First-principles data

crystal; space group; case; theory; remark; result; measured
ordered Na0.25K0.75Br; Cmmm, #65; -; MACE-MPA-0 (machine-learned potential); -; ΔE_f -1.83 eV atom⁻¹; -
CuRuHfMg; F-43m, #216; -; PET-MAD-S 1.6 (machine-learned potential); -; "longitudinal wave velocity of the polycrystalline aggregate 4.400 km/s; speed of sound (shear waves, polycrystal) 2.132 km/s; Θ_D (elastic) 285.5 K"; -
IrB4; R-3m, #166; in the NiB4 lattice; DFT-PBEsol; -; ρ_0λ along c 9.462 10⁻¹⁶ Ω m²; -
Sn2CdMgP2As2; P1, #1; uniaxially strained by +3% along [100], zero transverse strain; DFT-HSE06; -; "mean NN distance 2.576 Å; minimum distance from Cd to its nearest neighbors 2.609 Å; distance from Cd to its farthest first-shell neighbor 2.702 Å"; -
GeC; R-3m, #166; -; DFT-r2SCAN; -; volume per atom 12.3 A^3/atom; -
Ni2SmP2; Fmmm, #69; under biaxial strain of +3% in the (001) plane, other dimensions fixed; HSE03; -; net spin moment 0.00 μ_B/atom; -
WScO4; Cmmm, #65; -; DFT-r2SCAN; -; Θ_D (elastic) 538.9 K; -
L10 CoPt; P4/mmm; -2.4% uniaxial strain along [110]; r²SCAN+SOC; -; calculated bandgap 0.00 eV; unstrained CoPt (phase not stated): band gap = 0 eV (metallic, no gap)
Hf3ZrPd8; Immm; -; DFT-PBEsol; -; "D(E) averaged from about 0.4 eV below to about 0.4 eV above E_F 0.551 states/eV per atom; maximum zone-centre vibrational frequency of the computational cell 195.3 cm-1; E_mix (ref. HfPd2 and ZrPd2, both I4/mmm) -0.071 meV/atom"; -
InGeSb; P2_13, #198; in the AuGeSb lattice; DFT-PBEsol; -; D(E) averaged from about 0.4 eV below to about 0.4 eV above E_F 0.501 states/eV per atom; -
Hg3S2Se; Cmc2_1, #36; in the Cd3S2Se lattice; HSEsol; -; calculated minimum direct energy gap 0.218 eV; -
Pd2La2O5; P4_2/m, #84; +3% shear, axes [001] and [110]; DFT-HSE06; -; calculated bandgap 2.86 eV; -
Cu2CaAs2; P-3m1, #164; -; MACE-MPA-0 (machine-learned potential); -; ΔE_f -0.44 eV atom⁻¹; -
ordered ZrTe0.75Se0.25; I4mm, #107; -; HSE06+D3(BJ); -; ΔE_f -1.21 eV atom⁻¹; -
La3C; R-3m, #166; in the Y3C lattice; DFT-r2SCAN; -; "bulk resistivity × MFP, basal plane 13.42 10⁻¹⁶ Ω m²; ρ_0λ along c 12.46 10⁻¹⁶ Ω m²"; -
CsMgAgS2; Cmme; -; AM05; without LO-TO splitting; top zone-centre optical mode 386 cm-1; -